Q: What does r2SCAN+rVV10 give for MnHgTe$_{2}$ (R3m)?
A: The resistivity times mean free path along worst axis is 26.8 ×10⁻¹⁶ Ω m² and the spin polarisation of current is 60 %.

Q: What does r2SCAN give for Al$_{2}$Ru$_{3}$Sc (Cmmm)?
A: The resistivity times mean free path along worst axis is 11.7 ×10⁻¹⁶ Ω m² and the spin polarisation of current is 5 %.